Simulation summary

Formula	Symmetry	System	Method	Remark	Result	experimental value
hexagonal WSi$_2$	-	(11$\bar{2}$0)-oriented surface, thickness t = 7.6 Å	LDA	-	theoretical band gap 0.00 eV	WSi2 (hexagonal, P6222): band gap 0.4 eV (film, thermal gap from intrinsic region above 800 K, metastable phase, sheet resistivity vs temperature)
CdHgS2	R3m	neutral S vacancy (next to 1 Cd and 3 Hg), 28-atom cell, from the pure elements	SevenNet-0 (machine-learned potential)	-	defect formation energy 1.51 eV	-
rhombohedral Si$_2$CGe	R3m	neutral antisite C on the Si sublattice (next to 1 C), 28-atom supercell, referenced to the pure elements	rSCAN	doubtful: it includes the strain energy of another functional's geometry	defect formation energy 0.10 eV	-
TaWMo2P4	Amm2	neutral Mo vacancy (site 1 of 2), 24-atom cell, from the pure elements	PET-OMat-S (machine-learned potential)	-	defect formation energy 2.28 eV	-
Nb3B2	P4/mbm	(100) surface, 12.3 Å film	MACE-MPA-0 (machine-learned potential)	-	surface energy 2.65 J/m2	-
V	-	(110) film, about 11 Å thick	LDA	-	density of states within about 0.2 eV of the Fermi level 1.722 states/eV per atom	-
brookite (TiO$_2$)	-	(010)-oriented surface, thickness t = 9.3 Å	PBEsol	-	theoretical band gap 2.59 eV	bulk TiO2 (brookite, Pbca): band gap 3.0 eV
monoclinic Zr$_3$Ti$_2$N$_5$	C2/m	-	SevenNet-0 (machine-learned potential)	-	lowest optical phonon at the zone centre (negative if imaginary) 149.0 cm⁻¹	-
rhombohedral Hg$_2$STe	R3m	(11$\bar{2}$0)-oriented surface, thickness t = 8.8 Å	MACE-MPA-0 (machine-learned potential)	-	surface energy 0.06 J/m2	-
L12-ordered Cu$_3$Ag	-	neutral Cu-site vacancy, 32-atom simulation cell	r2SCAN	-	density of states within about 0.4 eV of the Fermi level 0.291 states/eV per atom	-
Mg2H4MoWO10	P1	-	PBEsol	-	volume 11.8 Å³/atom	-
NbSeSBr2	C2/m	Sb atom occupying a S lattice site, sublattice concentration 1/6	HSE06@PBE	-	theoretical gap between filled and empty levels 0.942 eV; net spin moment of the cell 1 μB; largest spin moment on one atom 0.306 μB	-